Relaxed structures from a DFT study of interstitial V at the 90° Shockley partial in Si (Fd-3m)

They can include metastable forms and reference structures, such as a clean host or a free molecule. Learned potentials proposed many of the starting structures, and made any amorphous part.

The defect in the dipole's cell (Si576V, net moment 3 μB), relaxed in r2SCAN:
577
Lattice="18.8433 -18.9121 -0.0004 21.0148 18.9121 -0.0003 0 0 15.3992" pbc="T T T"
Si 16.457 -12.993 0.04
Si 23.083 -13 0.045
Si 18.671 -12.209 0.036
Si 25.255 -12.168 0.041
Si 11.927 -9.852 0.027
Si 18.633 -9.849 -0.001
Si 7.474 -6.659 0.046
Si 9.704 -5.788 0.044
Si 30.712 3.37 0.048
Si 30.712 5.788 0.037
Si 32.946 6.66 0.04
Si 28.495 9.854 0.027
Si 15.151 12.191 0.001
Si 21.752 12.204 0.029
Si 17.331 13.005 0.022
Si 23.969 12.989 0.042
Si 21.008 -16.159 0.093
Si 16.556 -15.354 0.075
Si 9.694 -3.373 0.066
Si 31.748 -2.87 0.078
Si 5.065 -2.754 0.101
Si 37.911 -0.398 0.139
Si 35.357 2.759 0.08
Si 8.651 2.895 0.128
Si 4.341 3.56 0.098
Si 17.228 15.358 0.063
Si 23.87 15.35 0.08
Si 19.408 16.158 0.074
Si 2.482 0.396 0.177
Si 35.635 0.394 0.167
Si 4.739 -0.398 0.252
Si 31.249 -0.595 0.412
Si 9.094 0.617 0.531
Si 29.01 -0.632 1.401
Si 11.363 0.628 1.428
Si 15.736 -0.396 1.705
Si 26.41 -3.601 1.825
Si 13.144 -3.474 1.827
Si 19.88 -3.55 1.848
Si 28.622 -2.91 1.798
Si 15.443 -2.742 1.828
Si 22.11 -2.748 1.848
Si 22.338 -0.394 1.823
Si 17.994 0.395 1.78
Si 24.567 0.407 1.811
Si 18.286 2.743 1.826
Si 11.779 2.91 1.787
Si 20.524 3.546 1.842
Si 13.994 3.596 1.808
Si 14.054 5.935 1.844
Si 21.943 -9.852 1.922
Si 15.291 -9.842 1.926
Si 28.52 -9.807 1.874
Si 17.522 -9.059 1.919
Si 24.138 -9.048 1.915
Si 30.726 -6.786 1.855
Si 17.549 -6.697 1.882
Si 24.153 -6.705 1.88
Si 32.905 -5.976 1.94
Si 13.081 -5.855 1.879
Si 19.779 -5.908 1.88
Si 26.358 -5.938 1.859
Si 24.954 2.744 1.851
Si 27.257 3.484 1.85
Si 20.634 5.905 1.873
Si 27.334 5.86 1.89
Si 16.259 6.708 1.863
Si 22.869 6.692 1.883
Si 9.688 6.791 1.866
Si 16.277 9.054 1.892
Si 22.9 9.055 1.916
Si 11.9 9.809 1.865
Si 25.134 9.831 1.927
Si 18.476 9.852 1.91
Si 18.435 12.207 1.942
Si 17.695 -16.147 2.004
Si 19.893 -15.355 2.008
Si 13.092 -13.018 1.967
Si 19.787 -13 1.966
Si 15.319 -12.212 1.958
Si 21.984 -12.206 1.963
Si 10.813 -9.027 1.953
Si 10.824 -6.622 1.957
Si 6.317 -5.891 1.976
Si 32.843 -3.643 1.987
Si 6.244 -3.519 2.013
Si 34.976 -2.76 1.998
Si 8.464 -2.652 2.026
Si 31.957 2.66 1.994
Si 5.442 2.763 2.032
Si 34.179 3.523 1.993
Si 7.57 3.655 2.04
Si 7.51 5.986 1.971
Si 29.594 6.626 1.952
Si 29.609 9.03 1.953
Si 25.108 12.205 1.96
Si 20.635 12.997 1.956
Si 20.529 15.354 1.993
Si 22.727 16.144 2.009
Si 1.398 -0.408 2.084
Si 34.599 -0.413 2.132
Si 38.997 0.401 2.061
Si 5.811 0.417 2.199
Si 32.312 0.313 2.268
Si 8.089 -0.314 2.388
Si 12.374 -0.304 3.426
Si 28.034 0.308 3.414
Si 25.745 -0.405 3.634
Si 14.668 0.407 3.607
Si 29.644 -3.748 3.739
Si 25.415 -2.747 3.745
Si 12.021 -2.646 3.744
Si 19.058 -0.401 3.722
Si 28.403 2.645 3.749
Si 15 2.751 3.727
Si 10.775 3.755 3.739
Si 18.638 -9.845 3.847
Si 25.225 -9.83 3.844
Si 20.852 -9.053 3.842
Si 27.421 -9.053 3.8
Si 14.168 -9.049 3.846
Si 14.193 -6.668 3.809
Si 20.879 -6.695 3.807
Si 27.418 -6.733 3.786
Si 29.637 -6.054 3.773
Si 16.446 -5.904 3.802
Si 23.093 -5.893 3.801
Si 16.542 -3.541 3.762
Si 23.193 -3.537 3.768
Si 18.801 -2.754 3.769
Si 21.303 0.407 3.752
Si 21.602 2.756 3.772
Si 17.224 3.54 3.755
Si 23.863 3.548 3.778
Si 17.325 5.899 3.787
Si 23.97 5.908 3.812
Si 10.781 6.059 3.779
Si 12.999 6.74 3.774
Si 19.543 6.694 3.803
Si 26.228 6.665 3.824
Si 13 9.06 3.79
Si 19.571 9.053 3.833
Si 15.197 9.835 3.824
Si 21.788 9.842 3.846
Si 21.012 -16.156 3.938
Si 16.559 -15.35 3.921
Si 16.459 -12.991 3.887
Si 23.086 -12.996 3.893
Si 18.674 -12.204 3.884
Si 25.258 -12.163 3.889
Si 11.93 -9.849 3.876
Si 7.473 -6.658 3.897
Si 9.703 -5.789 3.894
Si 9.693 -3.373 3.916
Si 31.777 -2.893 3.933
Si 5.064 -2.754 3.948
Si 35.362 2.758 3.926
Si 30.732 3.379 3.892
Si 4.344 3.563 3.945
Si 30.722 5.794 3.883
Si 32.952 6.664 3.888
Si 26.257 9.047 3.855
Si 28.494 9.855 3.878
Si 15.164 12.168 3.858
Si 21.752 12.203 3.877
Si 17.339 12.999 3.873
Si 23.969 12.986 3.889
Si 23.87 15.348 3.927
Si 17.241 15.352 3.914
Si 19.418 16.157 3.925
Si 37.944 -0.397 3.998
Si 2.486 0.398 4.011
Si 35.684 0.399 4.032
Si 8.649 2.894 3.978
Si 4.74 -0.398 4.093
Si 31.34 -0.609 4.276
Si 9.089 0.616 4.382
Si 29.089 -0.625 5.244
Si 11.356 0.627 5.279
Si 28.649 -2.897 5.645
Si 15.742 -0.395 5.562
Si 22.432 -0.392 5.648
Si 18.005 0.395 5.642
Si 24.704 0.394 5.588
Si 11.777 2.908 5.638
Si 28.519 -9.799 5.722
Si 30.735 -6.789 5.707
Si 17.558 -6.691 5.73
Si 24.164 -6.695 5.728
Si 13.082 -5.853 5.729
Si 19.791 -5.902 5.727
Si 26.368 -5.921 5.708
Si 26.432 -3.58 5.677
Si 13.144 -3.473 5.678
Si 19.898 -3.542 5.693
Si 15.443 -2.74 5.68
Si 22.135 -2.739 5.691
Si 18.288 2.745 5.681
Si 24.981 2.735 5.684
Si 20.529 3.543 5.705
Si 27.281 3.452 5.696
Si 13.991 3.599 5.658
Si 27.351 5.839 5.74
Si 14.052 5.938 5.697
Si 20.633 5.904 5.73
Si 16.259 6.706 5.717
Si 22.868 6.691 5.743
Si 9.686 6.797 5.714
Si 16.278 9.05 5.75
Si 11.902 9.808 5.715
Si 17.708 -16.142 5.849
Si 13.101 -13.011 5.815
Si 19.794 -12.994 5.814
Si 15.327 -12.206 5.806
Si 21.99 -12.199 5.811
Si 15.298 -9.836 5.774
Si 21.949 -9.845 5.771
Si 17.529 -9.054 5.767
Si 10.815 -9.024 5.802
Si 24.145 -9.039 5.764
Si 10.825 -6.62 5.806
Si 32.918 -5.99 5.791
Si 6.315 -5.889 5.825
Si 32.868 -3.662 5.838
Si 34.995 -2.764 5.849
Si 31.97 2.665 5.843
Si 34.192 3.53 5.841
Si 7.509 5.988 5.82
Si 29.603 6.628 5.799
Si 29.611 9.033 5.801
Si 22.899 9.055 5.772
Si 18.477 9.849 5.761
Si 25.131 9.837 5.784
Si 18.44 12.203 5.793
Si 25.105 12.21 5.814
Si 20.639 12.995 5.807
Si 20.535 15.351 5.844
Si 19.902 -15.349 5.855
Si 6.241 -3.517 5.862
Si 8.462 -2.651 5.875
Si 1.429 -0.405 5.929
Si 39.048 0.411 5.902
Si 5.439 2.764 5.882
Si 7.568 3.657 5.89
Si 22.733 16.144 5.857
Si 34.644 -0.412 5.987
Si 5.801 0.416 6.049
Si 32.366 0.324 6.122
Si 8.082 -0.314 6.238
Si 12.368 -0.305 7.274
Si 28.091 0.281 7.259
Si 25.781 -0.397 7.491
Si 14.659 0.407 7.452
Si 27.422 -9.045 7.649
Si 27.422 -6.723 7.637
Si 29.643 -6.05 7.622
Si 16.453 -5.899 7.649
Si 23.1 -5.888 7.65
Si 29.66 -3.745 7.589
Si 16.551 -3.536 7.609
Si 23.205 -3.532 7.616
Si 18.814 -2.75 7.614
Si 25.426 -2.737 7.602
Si 12.02 -2.646 7.593
Si 19.109 -0.401 7.568
Si 21.387 0.396 7.595
Si 28.438 2.635 7.617
Si 21.63 2.749 7.626
Si 14.997 2.75 7.576
Si 17.22 3.542 7.605
Si 23.9 3.52 7.624
Si 10.774 3.757 7.587
Si 17.323 5.899 7.639
Si 10.78 6.062 7.627
Si 12.997 6.746 7.627
Si 12.997 9.068 7.647
Si 16.471 -12.981 7.734
Si 23.085 -12.994 7.744
Si 18.684 -12.197 7.733
Si 25.258 -12.16 7.739
Si 11.936 -9.841 7.724
Si 18.644 -9.838 7.696
Si 25.227 -9.826 7.693
Si 14.175 -9.042 7.695
Si 20.858 -9.048 7.691
Si 7.472 -6.656 7.745
Si 14.199 -6.662 7.657
Si 20.886 -6.69 7.655
Si 9.703 -5.787 7.743
Si 30.761 3.395 7.748
Si 30.735 5.808 7.729
Si 23.982 5.889 7.663
Si 19.539 6.697 7.654
Si 26.237 6.653 7.668
Si 32.965 6.675 7.736
Si 26.261 9.042 7.704
Si 19.57 9.056 7.685
Si 15.196 9.839 7.68
Si 21.786 9.845 7.699
Si 28.495 9.858 7.725
Si 15.165 12.173 7.72
Si 21.752 12.206 7.731
Si 17.343 12.994 7.724
Si 23.967 12.992 7.742
Si 21.01 -16.155 7.791
Si 16.578 -15.34 7.767
Si 9.691 -3.372 7.765
Si 31.802 -2.902 7.773
Si 5.064 -2.752 7.801
Si 38.001 -0.393 7.828
Si 35.775 0.42 7.845
Si 35.388 2.77 7.768
Si 8.648 2.895 7.827
Si 4.342 3.565 7.797
Si 17.248 15.344 7.766
Si 23.868 15.353 7.781
Si 19.425 16.155 7.774
Si 2.479 0.398 7.875
Si 4.736 -0.396 7.951
Si 31.419 -0.609 8.104
Si 9.087 0.616 8.231
Si 29.204 -0.667 9.087
Si 11.355 0.628 9.128
Si 15.742 -0.395 9.397
Si 26.421 -3.567 9.541
Si 13.146 -3.471 9.525
Si 19.898 -3.542 9.543
Si 28.647 -2.906 9.495
Si 22.142 -2.76 9.547
Si 15.446 -2.739 9.525
Si 22.452 -0.415 9.537
Si 18.004 0.395 9.467
Si 24.727 0.358 9.471
Si 18.29 2.743 9.524
Si 11.775 2.909 9.486
Si 20.53 3.545 9.543
Si 13.989 3.598 9.507
Si 14.052 5.936 9.545
Si 15.305 -9.825 9.623
Si 21.949 -9.845 9.621
Si 28.519 -9.797 9.57
Si 17.534 -9.048 9.616
Si 24.145 -9.037 9.614
Si 30.725 -6.767 9.571
Si 17.561 -6.687 9.579
Si 24.165 -6.692 9.58
Si 32.911 -5.973 9.65
Si 13.085 -5.85 9.578
Si 19.793 -5.902 9.576
Si 26.369 -5.91 9.559
Si 24.999 2.741 9.56
Si 27.338 3.498 9.569
Si 20.634 5.904 9.574
Si 27.369 5.877 9.603
Si 29.628 6.647 9.649
Si 16.257 6.707 9.568
Si 22.87 6.687 9.586
Si 9.687 6.798 9.563
Si 29.616 9.047 9.649
Si 16.277 9.052 9.603
Si 22.901 9.052 9.618
Si 11.898 9.824 9.571
Si 25.132 9.837 9.629
Si 18.476 9.852 9.614
Si 18.438 12.207 9.65
Si 17.7 -16.143 9.706
Si 19.897 -15.351 9.709
Si 13.12 -12.989 9.663
Si 19.791 -12.995 9.666
Si 15.342 -12.193 9.654
Si 21.988 -12.2 9.662
Si 10.822 -9.017 9.651
Si 10.828 -6.615 9.655
Si 6.316 -5.89 9.676
Si 32.85 -3.641 9.708
Si 6.242 -3.518 9.714
Si 34.994 -2.768 9.693
Si 8.462 -2.651 9.726
V 27.119 0.946 9.666
Si 32.024 2.704 9.677
Si 5.44 2.765 9.732
Si 34.229 3.558 9.684
Si 7.568 3.658 9.74
Si 7.509 5.989 9.669
Si 25.106 12.21 9.661
Si 20.636 12.999 9.66
Si 20.533 15.356 9.699
Si 22.73 16.147 9.713
Si 1.411 -0.403 9.796
Si 34.764 -0.405 9.776
Si 39.018 0.408 9.781
Si 5.804 0.417 9.902
Si 32.563 0.384 9.856
Si 8.083 -0.314 10.09
Si 12.373 -0.304 11.121
Si 29.201 0.333 11.303
Si 14.667 0.406 11.297
Si 12.022 -2.646 11.442
Si 19.073 -0.402 11.397
Si 21.327 0.404 11.426
Si 14.999 2.75 11.423
Si 10.774 3.757 11.437
Si 18.637 -9.845 11.547
Si 25.225 -9.827 11.543
Si 20.85 -9.056 11.542
Si 14.184 -9.031 11.545
Si 27.422 -9.046 11.496
Si 14.203 -6.655 11.508
Si 20.877 -6.698 11.506
Si 27.417 -6.724 11.487
Si 29.63 -6.014 11.488
Si 16.455 -5.896 11.499
Si 23.089 -5.902 11.503
Si 29.616 -3.697 11.471
Si 16.549 -3.536 11.456
Si 23.196 -3.549 11.478
Si 18.809 -2.752 11.462
Si 25.404 -2.746 11.474
Si 28.567 2.643 11.467
Si 21.617 2.753 11.465
Si 17.222 3.539 11.451
Si 23.887 3.524 11.487
Si 17.325 5.896 11.487
Si 23.978 5.892 11.504
Si 10.78 6.062 11.476
Si 12.997 6.743 11.474
Si 19.541 6.696 11.501
Si 26.231 6.664 11.526
Si 12.998 9.064 11.492
Si 19.571 9.054 11.534
Si 15.193 9.842 11.531
Si 21.787 9.844 11.545
Si 21.01 -16.156 11.643
Si 16.563 -15.348 11.625
Si 16.461 -12.988 11.589
Si 23.085 -12.996 11.594
Si 18.675 -12.205 11.586
Si 25.258 -12.161 11.588
Si 11.949 -9.821 11.575
Si 7.474 -6.657 11.596
Si 9.704 -5.788 11.593
Si 9.693 -3.372 11.615
Si 31.732 -2.799 11.596
Si 26.02 -0.459 11.633
Si 35.366 2.764 11.632
Si 30.819 3.475 11.579
Si 4.343 3.564 11.647
Si 30.773 5.86 11.579
Si 32.991 6.706 11.586
Si 26.26 9.049 11.55
Si 28.497 9.856 11.578
Si 15.159 12.178 11.571
Si 21.752 12.205 11.58
Si 17.335 13.003 11.578
Si 23.968 12.991 11.591
Si 17.238 15.357 11.62
Si 23.869 15.352 11.631
Si 19.416 16.16 11.631
Si 5.065 -2.753 11.651
Si 31.426 -0.442 11.703
Si 37.946 -0.394 11.716
Si 2.482 0.399 11.729
Si 8.648 2.894 11.677
Si 4.738 -0.397 11.802
Si 35.687 0.405 11.754
Si 9.09 0.616 12.081
Si 28.018 -0.688 13
Si 11.359 0.628 12.976
Si 15.74 -0.396 13.248
Si 18.001 0.394 13.318
Si 24.605 0.379 13.315
Si 11.777 2.909 13.335
Si 28.517 -9.799 13.418
Si 30.724 -6.781 13.407
Si 17.554 -6.694 13.43
Si 24.125 -6.737 13.434
Si 26.325 -5.995 13.421
Si 13.083 -5.853 13.429
Si 19.784 -5.907 13.427
Si 26.36 -3.682 13.392
Si 13.145 -3.473 13.376
Si 19.886 -3.548 13.394
Si 28.541 -2.93 13.378
Si 15.445 -2.741 13.375
Si 22.117 -2.747 13.392
Si 22.366 -0.395 13.353
Si 18.287 2.742 13.373
Si 24.983 2.711 13.396
Si 27.304 3.427 13.365
Si 20.526 3.545 13.391
Si 13.992 3.597 13.356
Si 27.358 5.824 13.422
Si 14.053 5.936 13.394
Si 20.634 5.904 13.422
Si 16.259 6.705 13.416
Si 22.87 6.689 13.432
Si 9.686 6.797 13.412
Si 16.278 9.05 13.449
Si 11.899 9.813 13.414
Si 13.1 -13.008 13.52
Si 19.783 -13.004 13.517
Si 15.325 -12.207 13.51
Si 21.979 -12.214 13.513
Si 21.932 -9.865 13.472
Si 15.296 -9.836 13.476
Si 17.526 -9.057 13.468
Si 24.125 -9.069 13.466
Si 10.817 -9.023 13.503
Si 10.826 -6.619 13.507
Si 6.317 -5.89 13.526
Si 32.889 -5.941 13.48
Si 32.817 -3.595 13.518
Si 34.965 -2.752 13.544
Si 31.961 2.691 13.549
Si 34.189 3.533 13.548
Si 7.509 5.989 13.519
Si 29.607 6.628 13.496
Si 29.612 9.032 13.503
Si 22.9 9.054 13.465
Si 25.132 9.838 13.478
Si 18.475 9.852 13.461
Si 18.436 12.207 13.497
Si 25.107 12.211 13.511
Si 20.636 12.998 13.508
Si 20.531 15.354 13.548
Si 17.696 -16.147 13.558
Si 19.892 -15.357 13.559
Si 6.243 -3.518 13.563
Si 8.464 -2.651 13.576
Si 1.411 -0.406 13.645
Si 39.018 0.405 13.632
Si 5.44 2.764 13.583
Si 7.569 3.657 13.59
Si 22.729 16.145 13.562
Si 34.532 -0.413 13.66
Si 32.203 0.328 13.775
Si 5.806 0.417 13.752
Si 8.086 -0.314 13.94
Si 12.374 -0.305 14.972
Si 27.791 0.331 15.1
Si 14.667 0.406 15.149
Si 27.414 -6.752 15.342
Si 29.626 -6.053 15.321
Si 29.622 -3.747 15.293
Si 23.168 -3.551 15.325
Si 16.542 -3.542 15.309
Si 18.801 -2.755 15.314
Si 25.379 -2.765 15.302
Si 12.022 -2.646 15.292
Si 19.06 -0.402 15.259
Si 25.559 -0.402 15.281
Si 21.306 0.405 15.281
Si 28.363 2.641 15.321
Si 14.999 2.749 15.273
Si 21.611 2.753 15.314
Si 17.222 3.538 15.301
Si 23.879 3.539 15.316
Si 10.776 3.757 15.286
Si 17.325 5.895 15.336
Si 10.781 6.062 15.325
Si 12.999 6.742 15.323
Si 12.998 9.063 15.339
Si 25.221 -9.837 15.395
Si 14.167 -9.051 15.396
Si 20.846 -9.06 15.393
Si 27.42 -9.067 15.353
Si 14.193 -6.67 15.358
Si 20.867 -6.703 15.359
Si 16.446 -5.905 15.35
Si 23.077 -5.906 15.354
Si 23.977 5.9 15.353
Si 19.541 6.696 15.35
Si 26.237 6.654 15.353
Si 26.261 9.04 15.394
Si 19.571 9.054 15.382
Si 21.787 9.843 15.394
Si 15.19 9.851 15.37
